Compound & Space group & Case & Functional & Remark & Result \\
\hline
ordered Ga$_{0.875}$Al$_{0.125}$P$_{0.5}$As$_{0.5}$ & No. 160 & Cd at the Ga position (site 2 of 7), doped with 4.76% cadmium & DFT (r2SCAN) & - & calculated largest eigenvalue gap in the neighborhood of the Fermi level 1.099 eV; calculated energy gap between occupied and unoccupied states 0.000 eV \\
Pb$_{2}$RuBiO$_{6}$ & No. 14 & - & r2SCAN+rVV10 & not the ground state & magnetization M 0.30 μB per atom \\
Pt12CoNi2 & I4/m & - & SevenNet-l3i5 (machine-learned potential) & - & heat of formation -0.05 eV per atom \\
Ca2Cu4Si3P & P4mm & neutral Si-on-P antisite, 40-atom cell, from the pure elements & hybrid DFT (HSE06) & doubtful: it includes the strain energy of another functional's geometry & formation energy E$_{f}$ 0.95 eV \\
HCdOF & - & (010) film, approximately 11 Å thick, indexed in the ordered unit cell, with Cl on the outermost F sites & DFT (PBEsol) & - & electron affinity 5.25 eV \\
perovskite CaTiO$_{3}$ & No. 62 & Lu at the Ca position, sublattice concentration 1/8 & DFT (r2SCAN) & - & length of lattice vector a 5.467 Å; lattice parameter b 7.618 Å; length of lattice vector c 5.343 Å; average nearest-neighbor distance at the 8-coordinate dopant site 2.397 Å; change in cell volume per atom -0.143 % \\
Fe$_{2}$Ge & - & (10-10) film, approximately 11 Å thick, with Ni on the outermost Fe sites & DFT (r2SCAN) & - & vacuum work function 4.70 eV \\
MoGeO$_{2}$(11$\bar{2}$0) surface & No. 166 & film thickness 5.6 Å & DFT (r2SCAN) & - & vacuum work function 4.29 eV \\
TiNb10 & C2/m & (001) surface, 12.3 Å film & hybrid DFT (HSE06) & - & DOS within ~0.2 eV of E$_{F}$ 1.046 states/eV per atom \\
Y$_{2}$Ni$_{2}$Sn & - & (100) film, approximately 7 Å thick, indexed in the ordered unit cell, with Cu on the outermost Ni sites & BEEF-vdW & - & vacuum work function 3.30 eV \\
Au2In2SnBi & R3m & neutral Sn-on-Bi antisite, 24-atom cell & DFT (PBEsol) & - & DOS within ~0.4 eV of E$_{F}$ 0.393 states/eV per atom \\
ordered MgSiP$_{0.5}$As$_{1.5}$ & No. 1 & - & mBJ & - & calculated electronic band gap 1.93 eV \\
SrV3O7 & Pmmn & Ta substituting for V (9-fold site), 1 in 12 & DFT (r2SCAN) & - & length of lattice vector a 5.282 Å; lattice parameter b 10.52 Å; length of lattice vector c 5.421 Å; mean shortest interatomic distance from the doping site 1.786 Å; change in cell volume per atom 0.695 % \\
SrLaCu$_{2}$As$_{2}$(11$\bar{2}$0) surface & No. 164 & film thickness 4.2 Å & DFT (PBEsol) & - & DOS within ~0.2 eV of E$_{F}$ 0.892 states/eV per atom \\
Ba$_{3}$Ti$_{2}$O$_{6}$ & No. 139 & neutral Ba vacancy (9-fold site), 44-atom simulation cell & LDA+U & - & DOS within ~0.4 eV of E$_{F}$ 0.311 states/eV per atom \\
Ca$_{2}$Pd$_{3}$Ag & No. 166 & - & WC & - & DOS within ~0.4 eV of E$_{F}$ 0.424 states/eV per atom \\
ZnBr2 & - & neutral Zn-on-Br antisite in a sheet, 36-atom cell & r2SCAN+D3(BJ)-ATM & - & total spin moment m$_{s}$ of the cell 1 Bohr magnetons; maximum local spin moment 0.125 Bohr magnetons \\
PdRhRu$_{12}$ & No. 10 & - & WC & doubtful: it includes the strain energy of another functional's geometry & excess enthalpy over a mechanical mixture of R$\bar{3}$m PdRu$_{6}$ and R$\bar{3}$m RhRu$_{6}$ 8.024 meV/atom \\
LaCuS$_{2}$ & No. 14 & Se at the S position (3-fold site), sublattice concentration 1/16 & hybrid DFT (HSE06) & doubtful: it includes the strain energy of another functional's geometry & ΔE$_{sub}$ 0.19 eV \\
Ge$_{2}$As$_{2}$Te$_{5}$ & No. 164 & Ir at the Ge position, sublattice concentration 1/8 & mTASK & doubtful: the moment doesn't fit the electron count, so bands are partly filled on this k-mesh & total spin moment m$_{s}$ of the cell 0.555 Bohr magnetons; maximum local spin moment 0.074 Bohr magnetons \\
AlKFr2Cl6 & Fm-3m & point defect Sr_K, 1 in 4 & hybrid DFT (HSE06) & - & calculated largest eigenvalue gap in the neighborhood of the Fermi level 5.559 eV; calculated energy gap between occupied and unoccupied states 0.000 eV \\
AlB$_{2}$ & No. 191 & Ge at the Al position, sublattice concentration 1/8 & hybrid DFT (HSE06) & - & ΔE$_{sub}$ 2.61 eV \\
Mg$_{5}$MnPt$_{6}$(001) surface & No. 71 & film thickness 12.4 Å & hybrid DFT (HSE06) & doubtful & DOS within ~0.2 eV of E$_{F}$ 0.243 states/eV per atom; spin polarisation in the vicinity of the Fermi level 15.96 % \\
In$_{2}$SnBr$_{2}$I$_{2}$ & No. 2 & neutral Sn on the In site, 35-atom simulation cell & DFT (PBEsol) & doubtful & total spin moment m$_{s}$ of the cell 0.000 Bohr magnetons; maximum local spin moment 0.000 Bohr magnetons \\
Sc3GaAlN5 & Imm2 & (010) surface, 8.8 Å film & vdW-DF-cx & - & electron affinity 3.14 eV \\
SrPbSe$_{2}$ & No. 123 & Bi at the Pb position, sublattice concentration 1/8 & mBJ & doubtful: the moment doesn't fit the electron count, so bands are partly filled on this k-mesh & total spin moment m$_{s}$ of the cell 0.502 Bohr magnetons; maximum local spin moment 0.220 Bohr magnetons \\
CaLaAg4Si4 & P4/mmm & Sb substituting for Si (site 1 of 2), 1 in 16 & SCAN+rVV10 & - & DOS within ~0.4 eV of E$_{F}$ 0.256 states/eV per atom \\
wolframite-type GaTaO$_{4}$ & No. 13 & C at the O position (next to 2 Ga and 1 Ta), sublattice concentration 1/16 & DFT (r2SCAN) & - & ΔE$_{sub}$ 8.01 eV \\
TiN & - & - & DFT (r2SCAN) & - & DOS within ~0.4 eV of E$_{F}$ 0.412 states/eV per atom \\
Cu$_{2}$AlBS$_{4}$ & No. 82 & Sn at the Al position, sublattice concentration 1/4 & DFT (PBEsol) & - & ΔE$_{sub}$ 2.92 eV \\
Ta$_{8}$Zn(110) surface & No. 139 & film thickness 13.6 Å & hybrid DFT (HSE06) & - & DOS within ~0.2 eV of E$_{F}$ 0.754 states/eV per atom \\
MnAl$_{4}$(110) surface & No. 87 & film thickness 4.4 Å & DFT (LDA) & - & vacuum work function 4.21 eV \\